Calculated properties

r²SCAN run on Al segregated to the coincidence interface between W(001) and TiN(001), substitution at the most open W site, coverage one solute per 0.80 nm², 8 and 9 surface cells matched, relative rotation 45°, TiN strained -0.2% and -0.2% (remark: not checked against measurements; an idealized interface, with no sites tried inside the TiN) finished: dopant or impurity segregation energy, bulk W substitutional site as zero (negative if trapped) = 0.10 eV
r²SCAN run on Al3Sc(111)/SiO2(0001) coincidence interface (α-quartz, O-terminated), Ru on Al site, areal solute density 1/0.87 nm⁻², commensurate 3:4 surface cells, θ = 30°, ε(SiO2) = 1.7%, 1.7% (remark: this method missed its lab check; an idealized interface, with no sites tried inside the SiO2; the partner has distorted; a lower structure may exist; the conductor would break within itself first; the fracture surfaces are metastable; the bare oxygen-rich face may have a lower form) finished: Rice-Wang change in work of separation per solute atom, solute on the Al3Sc fracture surface (negative if embrittling) = 0.59 eV, shift in the work of separation per unit interface area due to segregation, for cleavage leaving the solute on Al3Sc = 0.11 J m-2
transition-state theory on PBEsol run on isolated Bi adatom at the B-type step (triangular microfacet) on Ru(0001) (remark: the same calculation in r2SCAN+rVV10 missed its lab check on barriers; only a scale, as the barrier is under 3 kT) finished: on-terrace surface-diffusion hopping rate per path at 400 °C = 5.8e+10 s⁻¹
rev-vdW-DF2 run on clean rutile GeO2(110) slab, ordered monolayer of the sulfonic acid C18H38O3S (R-SO3H → RSO3* + H*, R = octadecyl, H* on a surface anion) (remark: not checked against measurements; sensitive to the slab's thickness; a small difference, which magnifies errors) finished: ΔE_rxn per additional molecule for a coverage change from 2.80 to 3.74 nm⁻² (exothermic if negative) = -2.4 eV
r²SCAN run on an O vacancy with added 2 H near the interface of HfO2/SiO2 on Si0.75Ge0.25(001) strained to Si, 2.8 Å into the amorphous SiO2 from interface 1, the upper (001) face of Si0.75Ge0.25 against SiO2 (remark: one site in one model; shallow levels aren't counted) finished: stable charge state across the Si0.75Ge0.25 band gap = 0.00 e
r²SCAN+rVV10 run on OH-terminated amorphous SiO2 (4.1 OH nm⁻²), band of the Si-O stretch of OH bonded to Si (mixed with the motion of the slab's own bonds; the lower in wavenumber of 2 such; 3 modes per cell), cell area 1.5 nm² (remark: such values missed their lab check in r2SCAN+rVV10; one small patch, and a learned potential made the glass) finished: lower end of the band's harmonic frequency range = 926 cm^-1, maximum harmonic wavenumber among the band's modes = 962 cm^-1, harmonic vibrational frequency for an electric field normal to the surface = 949 cm^-1, band position (harmonic, electric vector parallel to the surface) = 929 cm^-1
r²SCAN+rVV10 run on clean GaN(10-10), surface Ga atom (bonded to 3 N, and to Br of the adsorbate; 0.2 Å below the adsorbate-free surface's top heavy atom) beside intact adsorbed HBr, adsorbed at an areal density of 1.01/nm² (remark: at best metastable, as a reacted form is lower) finished: smallest bond length d(Ga–N) = 1.83 Å, longest Ga-N bond distance = 1.91 Å, interatomic distance of the Ga-Br bond (substrate to adsorbate) = 2.71 Å
optB86b-vdW on r²SCAN geometries run on Ti5Si3 in P63/mcm, interstitial Fe (remark: not checked against measurements) finished: heat of solution of Fe from bulk iron = 0.78 eV